Simulation summary

the reactant complex of the gas-phase protolysis SnCl4 + CH3CH(CH3)OH → Sn(CH3CH(CH3)O)Cl3 + HCl, singlet / ωB97M-V//ωB97X-D3(BJ) (remark: not checked against measurements) / enthalpy relative to the separated reactants at 298 K -46.8 kJ/mol
Al on Zr's site near the interface of amorphous ZrO2 on amorphous Al2O3, 2.7 Å into the amorphous ZrO2 from interface 1, at a site bonded to 8 O / HISS (remark: one site in one model; a metastable level in HSE06; not converged with the cell's size; the same calculation in HSE06 missed its lab check) / Fermi level above the amorphous ZrO2 VBM at which charge states 0 and -1 have equal formation energy 1.66 eV
SiH2CH3 adsorbate on the Si termination of TiSi2(111) (C54 structure) with an existing chlorine adlayer of 10.3 atoms nm⁻², periodic surface cell of 1.36 square nanometres / rev-vdW-DF2 (remark: the surface itself rearranges; the layer rearranges into a lower form than its reference; the layer has a lower arrangement that the search missed; may include a further rebuilding of the surface) / r_max(Si–H), adsorbate-internal bonds 1.65 Å
HfO2 (space group Pca2_1), Sc_Hf-N_O, charge +3, at a 3-fold site of O, C1 symmetry, local vibrational mode: the highest of 2 / r²SCAN / fraction of the mode's kinetic energy localized on the defect's N atom 0.61 / mode kinetic energy fraction on O at 1.36 Å from the defect's N 0.22 / mode kinetic energy fraction on O at 1.37 Å from the defect's N 0.16
bare CoSi2(111), ending in a Si-Co-Si trilayer, surface Co atom (bonded to 7 Si, and to I of the adsorbate; 0.5 Å below the adsorbate-free surface's top heavy atom; one of 2 alike) beside intact adsorbed HfI4, coverage 0.91 per nm² / RPBE ΔSCF on r²SCAN+rVV10 geometries (remark: its lab check passed, but had no case like this; its calibration, in a metal, may not carry over; at best metastable, as a reacted form is lower) / Co 2p3/2 core-level binding energy relative to E_F (calibrated against one experimental peak) 778.36 eV
Nb4N3 (space group I4/mmm), interstitial Mg / r²SCAN (remark: not checked against measurements) / heat of solution of Mg from bulk magnesium 6.81 eV
lateral Ti transport along the coincidence interface of the (111) face of Ir with the Si-terminated (111) face of 3C-SiC, 4:3 supercell match, relative rotation 30°, with the strain (1.9% and 1.9%) applied to SiC / r²SCAN (remark: this method missed its lab check; an idealized interface) / migration energy of the Ti–vacancy pair on Ir sites along [-101] 3.03 eV / migration energy of the Ti–vacancy pair on Ir sites along [1-21] 3.03 eV
the gas-phase dissociative ionization e⁻ + Hf(NMe2)3(OAc) → Hf(NMe2)2(OAc)⁺ + NMe2 + 2 e⁻ / ωB97M-V//ωB97X-D3(BJ) (remark: not checked against measurements) / thermodynamic threshold energy at 0 K 9.04 eV
amorphous SiO2 surface with OH at an areal density of 4.1 nm⁻², N atom (in a molecule with no bond to the surface; bonded to 2 H and C; accepting an H bond from O, donating an H bond to O) of intact adsorbed MeNH2, adsorbed at a surface density of 0.69 × 10¹⁴ per cm² / r²SCAN on r²SCAN+rVV10 geometries (remark: one small patch, and a learned potential made the glass; the surface is metastable, as it has a lower form) / initial-state Bader charge of N (no core hole) -1.22 e / N Bader charge (core-hole state, incl. hole charge) -1.24 e / adsorbate Bader electron gain in the core-hole state (overstates charge transfer) 0.16
TiO2(101) (anatase, clean surface), surface Ti atom (bonded to 5 O, and to Cl of the adsorbate; 0.8 Å below the adsorbate-free surface's top heavy atom) beside reacted SiH2Cl2 (split into ClH2Si (on O and Ti) and Cl (on Ti)), adsorbed at a surface density of 0.86 × 10¹⁴ per cm² / PBEsol ΔSCF on r²SCAN+rVV10 geometries (remark: its lab check passed, but had no case like this; other products may be lower; less sure for a transition metal in a compound) / Ti 2p3/2 core-level shift with respect to the substrate line -0.10 eV
gaseous tetramethylsilane (SiMe4), C atom (bonded to 3 H and Si; one of 4 alike), isolated molecule / CCSD(T) with a fixed core hole on r²SCAN+rVV10 geometries / C 1s binding energy shift relative to C bonded to 4 H in gas-phase CH4 -1.09 eV
SiH2I2 on TaSi2(10-12) with Si termination and an Cl precoverage of 9.2 per nm², periodic surface cell of 1.53 square nanometres / rev-vdW-DF2 (remark: the surface itself rearranges; the layer rearranges into a lower form than its reference; it may split as it lands; may include a further rebuilding of the surface; the layer is metastable) / internal I-Si bond length of the adsorbate 2.46 Å / r_max(Si–H), adsorbate-internal bonds 1.49 Å
adsorbate-free Ru(0001), band of the symmetric C-H stretch of CH3 bonded to three Ru (one mode per cell) at the reacting site after the step AlMe2(OiPr) → AlMe(OiPr)* + Me*, slab model with a cell area of 1.0 nm² / rev-vdW-DF2 (remark: the product may have lower forms) / bond length averaged over the stretching bonds 1.128 Å
amorphous multicomponent oxide with In, Ga and Zn cations in a mole ratio of 3:2:1, O atom (bonded to 2 Ga and 2 Zn; 2.71 Å from the defect) at interstitial H (charge +1; as a hydroxyl; nearest metals Ga at 2.2 Å, Ga at 2.4 Å, Zn at 2.5 Å, In at 3.0 Å and In at 3.0 Å) / LAK on r²SCAN geometries (remark: such values missed their lab check; a learned potential made the glass) / C_Q (e²qQ/h) of ¹⁷O 3.36 MHz
Dy2O3 (space group Ia-3), interstitial K / r²SCAN with HSE06 band edges (remark: a lower state may be missing; a further charge may be stable) / q_max (stable charge states) 1 e / lowest stable charge state q 0.00 e
amorphous multicomponent oxide with In, Ga and Zn cations in a mole ratio of 5:1:3, O atom (bonded to 3 In and 1 Zn; 2.48 Å from the defect) at interstitial H (charge +1; as a hydroxyl; nearest metals Zn at 2.6 Å, In at 2.6 Å, In at 2.7 Å, In at 2.7 Å and In at 2.8 Å) / r²SCAN (remark: such values missed their lab check; a learned potential made the glass; the sign means little, as η is near 1) / C_Q (e²qQ/h) of ¹⁷O 1.92 MHz / quadrupolar asymmetry 0.95
decomposition of Si3H8* to SiH3SiH2* + SiH3* on PF3-covered Ni/Si-terminated NiSi(111) at 2.6 PF3/nm², periodic surface cell of 1.16 square nanometres / rev-vdW-DF2 (remark: this method missed its lab check on clean surfaces' barriers; the layer rearranges into a higher form than its reference, and a lower one may exist; a lower path, on which other bonds change too, may exist) / reverse barrier height, E_b,rev, from products at infinite separation on the surface 2.38 eV / energy of the activated complex relative to the reactant in the gas phase 0.54 eV / ΔE_a,app (covered − clean), with gas-phase reference states 0.61 eV
dissociation of adsorbed Mo(C6H6)2 into adsorbed Mo(C6H6) and C6H6 on the (110) surface of tetragonal MoSi2, Mo/Si-terminated / harmonic transition-state theory on r²SCAN+rVV10//rev-vdW-DF2 (remark: the same calculation in rev-vdW-DF2 missed its lab check on barriers; DFT didn't follow the whole path) / log10(k_f/s⁻¹) at 200 °C -1.3 / log10(k_f/s⁻¹) at 300 °C 1.1 / log10(k_f/s⁻¹) at 400 °C 2.7 / base-10 logarithm of the per-site reverse rate constant in s⁻¹ at 300 °C and unit coverages -17.3 / log10 of the reactive sticking coefficient at 300 °C -7.2
Al3As4In (space group P-43m), Pd_Al, alloy with an ordered atomic arrangement / r²SCAN with HSE06 band edges (remark: may be too deep; such peaks were too low in GaN) / PL peak position for radiative electron capture by the 0 charge state 1.05 eV
amorphous Ga-Zn-O with Ga:Zn = 1:1, O atom (bonded to 2 Ga and 2 Zn; 2.77 Å from the defect) at an O vacancy holding one H (charge +1; as H on metal; the missing O was bonded to 1 Ga and 3 Zn; nearest metals Zn at 2.0 Å, Zn at 2.0 Å, Ga at 2.1 Å, Zn at 2.1 Å and Ga at 3.2 Å) / r²SCAN (remark: not checked against measurements; a learned potential made the glass; without the cell's charged background, about 0.2 eV higher per unit of positive charge; with the core hole its sign may differ) / initial-state ΔBE(O 1s) vs. the O mean in the defect-free film 0.34 eV / initial-state O 1s core-level binding energy shift relative to the same atom in the defect-free structure -0.12 eV
bare Ir(111), band of the bend of CH bonded to two C and Ir (mixed with the C-C stretch of CH bonded to two C and Ir; the 4th highest in wavenumber of 5 such; 4 modes per cell) at the reacting site after the step RuCp2 → Ru(C5H5)* + C5H5*, 1.0 nm² cell / GGA-PBEsol (remark: not checked against measurements; the product may have lower forms) / I_IR per cell (E ⊥ surface) 0.1 km/mol
bromine-passivated Ge(100)-2×1 surface with one bromine atom on each dimer atom, etch step (*Ge)2(*GeBr)GeBr + HF(g) → (*Ge)2(*GeBr)GeF + HBr(g) (HF replacing Br), lateral cell size: 1.28 nm² / RPBE//r²SCAN+rVV10 (remark: r2SCAN+rVV10 missed its lab check on barriers) / barrier height ΔE‡ above the adsorbed pre-reaction complex 0.91 eV / barrier height relative to the separated reactants 1.20 eV / reverse barrier from the adsorbed products 0.99 eV / largest forward energy span between any two states of the reaction profile, including desorption 1.20 eV
Si (space group Fd-3m), Pd_i at the 30° Shockley partial, Burgers vector 1/6⟨112⟩, line along ⟨110⟩, glide plane (111), core structure: glide set, with its core atoms paired along the line, one defect per 15.4 Å of line / dielectric-dependent r²SCAN hybrid on r²SCAN geometries (remark: the same calculation in r2SCAN missed its lab check) / dislocation binding energy of the defect with charge 0, positive if attractive 0.81 eV
MoS2 monolayer, one impact of a neutral 25 eV F atom, 0° incidence along the surface normal, b = 1.44 Å and b = 1.89 Å for two top-layer S atoms, T_s = 0 K / r²SCAN molecular dynamics (remark: one trajectory, not a mean) / projectile–Mo d_min over the whole run 1.71 Å / projectile–S d_min over the whole run 1.41 Å / highest recoil energy among the slab's sulfur atoms 1.78 eV / highest recoil energy among the slab's molybdenum atoms 0.88 eV